Calculated properties

## W3Ta2Mo (P4/mmm, tetragonal)
r2SCAN results
atomic volume: 16 Å^3/atom

## LiNaCs2TeSe (I2_12_12_1, orthorhombic)
PBEsol results
atomic volume: 34 Å^3/atom

## GaZrSc2C (P4/mmm, tetragonal)
PET-MAD-S 1.6 (machine-learned potential) results
atomic volume: 18 Å^3/atom

## Zn4MgSe3Te2 (R3m, rhombohedral), (0001) biaxial strain, ε = +1%
r2SCAN results
atomic volume: 26 Å^3/atom

## In4BAs4Sb (R3m, rhombohedral)
HSE06 results
atomic volume: 27 Å^3/atom

## TlSiS3 (P-31m, trigonal)
PET-OMat-S+D3(BJ) (machine-learned potential) results
atomic volume: 23 Å^3/atom

## Zr5Zn (P-62m)
MACE-MPA-0 (machine-learned potential) results
atomic volume: 22 Å^3/atom

## Zn2Sn2SSe3 (R3m, rhombohedral)
PBEsol results
atomic volume: 27 Å^3/atom

## Ta2Al (P63/mmc)
LDA results
atomic volume: 16 Å^3/atom

## copper germanium telluride (Cu2GeTe3) (Imm2, orthorhombic), (010) biaxial strain, ε = +1%
r2SCAN results
atomic volume: 27 Å^3/atom

## ZnHf2N (P6_3/mmc, hexagonal), P = 3 GPa
HSE06 results
atomic volume: 15 Å^3/atom

## Au4SrBaO4 (I-4m2, tetragonal)
PBEsol results
atomic volume: 18 Å^3/atom